DFT results

| Compound | Case | Functional | Remark | Result |
|---|---|---|---|---|
| wurtzite Al0.500Mg0.250Ti0.250N, 180° domain wall, (11-20) wall plane | armchair domain wall, single random-alloy snapshot (240 sites) | r²SCAN on r²SCAN+rVV10 geometries | not checked against measurements | domain wall energy 206 mJ/m²; mean domain-wall motion barrier (rigid planar wall, one step) 155 mJ/m² |
| wurtzite ZnO, 180° domain wall, (21-30) wall plane | IDB*-type boundary kinked every 2½ cells, advancing by displacement of its kinks, biaxially strained by -2% in the plane normal to the polar axis | LDA on r²SCAN+rVV10 geometries | not checked against measurements | domain wall energy 243.6 mJ/m²; Peierls energy barrier for one-step translation of the whole domain wall 127.2 mJ/m² |